DFT results

H_i near the interfaces of the HfO$_{2}$/SiO$_{2}$/Si(110) stack (0.1 Å into the amorphous SiO2 from interface 3, the second interface of SiO2 with HfO2, bonded to 1 O at charge +1, bonded to 2 Hf at charge -1) was studied in HSE06 (remark: one site in one model; this method missed its lab check; includes rebonding), where its total mass-weighted displacement, +1/-1 equals 15.7 amu^½ Å.
Re on Si's site in diamond cubic Si (space group Fd-3m) (net spin 1 μB at charge 0 and 0 μB at charge -1) was studied in DD-r2SCAN, where its offset ΔQ of the potential energy curve minima for charge states 0 and -1 equals 0.57 amu^½ Å and its largest single-atom relaxation between charge states 0 and -1 equals 0.03 Å.
Interstitial Cu in α-quartz SiO2 (space group P3221) (net spin 1 μB at charge +2 and 0 μB at charge +1, in a metastable form at charge +1) was studied in DD-r2SCAN, where its offset ΔQ of the potential energy curve minima for charge states +2 and +1 equals 8.48 amu^½ Å and its largest single-atom relaxation between charge states +2 and +1 equals 0.92 Å.
interstitial O near the interface of amorphous Al2O3 on amorphous InGaZn4O7 (0.6 Å into the amorphous InGaZn4O7 from interface 2, bonded to 1 In + 1 O + 1 Zn at charge 0, bonded to 1 Al + 2 In + 1 Zn at charge -2) was studied in HSE06 (remark: one site in one model; the glass itself may hold the carrier; not converged with the cell's size; this method missed its lab check; includes rebonding), where its total mass-weighted displacement, 0/-2 equals 14.3 amu^½ Å.
Within HISS, Zr-site Hg in m-zirconium(IV) oxide (overall spin moment 0 μB when the defect charge is 0, 1 μB when it is -1, metastable arrangement when it is -1) (remark: one charge is never the lowest (negative U)) is found to have an offset ΔQ of the potential energy curve minima for charge states 0 and -1 of 7.32 amu^½ Å and a largest single-atom relaxation between charge states 0 and -1 of 0.46 Å.
Within HSE06, Si$_{4}$O$_{5}$N$_{2}$/Si(001) interface with a nearby oxygen vacancy (layer: amorphous Si$_{4}$O$_{5}$N$_{2}$, distance from interface 2: 1.3 Å, bonded atoms: 2 Si) (remark: one site in one model; one charge is only metastable; this method missed its lab check; includes rebonding) is found to have a total mass-weighted displacement, +2/0 of 9.0 amu^½ Å.
interstitial-type H defect near the boundary of non-crystalline HfO$_{2}$ on non-crystalline In$_{3}$GaZn$_{2}$O$_{8}$ (host a-HfO$_{2}$, depth from interface 2: 6.2 Å, bonded neighbors: 1 O at q = +1, 3 Hf at q = -1) was studied in HSE06 (remark: one site in one model; one charge is only metastable; this method missed its lab check; includes rebonding), where its total mass-weighted displacement, +1/-1 equals 15.6 amu^½ Å.
Within r2SCAN, Zn on Si's site in β-Si3N4 (space group P63/m) (net spin 1 μB at charge +1 and 2 μB at charge 0) (remark: the spin is unsure; one charge would lose its carrier to a band) is found to have an offset ΔQ of the potential energy curve minima for charge states +1 and 0 of 3.85 amu^½ Å and a largest single-atom relaxation between charge states +1 and 0 of 0.70 Å.
interstitial-type H defect near the boundary of non-crystalline HfO$_{2}$ on non-crystalline InGaZn$_{4}$O$_{7}$ (host a-InGaZn$_{4}$O$_{7}$, depth from interface 1: 5.8 Å, bonded neighbors: 1 O at q = +1, 1 In at q = -1) was studied in HSE06 (remark: one site in one model; one charge is only metastable; the glass itself may hold the carrier; this method missed its lab check; includes rebonding), where its total mass-weighted displacement, +1/-1 equals 9.3 amu^½ Å.
Within HSE06, a pair made of an O vacancy defect and H in an interstitial position in monoclinic gallium sesquioxide (oxygen site having 4 gallium neighbours, mean distance 2.01 Å, excess of spin-up over spin-down worth 0 μB at charge +3 and 1 μB at charge +2, charge +2 relaxed to a metastable form) (remark: one charge is never the lowest (negative U); the pair isn't bound at some charges) is found to have an offset ΔQ of the potential energy curve minima for charge states +3 and +2 of 3.33 amu^½ Å and a largest single-atom relaxation between charge states +3 and +2 of 0.39 Å.
Ga-site Mo in gallium mononitride (total magnetic moment 0 μB for q = +3 and 1 μB for q = +2) was studied in r2SCAN, where its offset ΔQ of the potential energy curve minima for charge states +3 and +2 equals 1.18 amu^½ Å and its largest single-atom relaxation between charge states +3 and +2 equals 0.07 Å.
Within HISS, Co in an interstitial position in monoclinic hafnium(IV) oxide (total magnetic moment 2 μB for q = +3 and 1 μB for q = +2) is found to have an offset ΔQ of the potential energy curve minima for charge states +3 and +2 of 1.88 amu^½ Å and a largest single-atom relaxation between charge states +3 and +2 of 0.06 Å.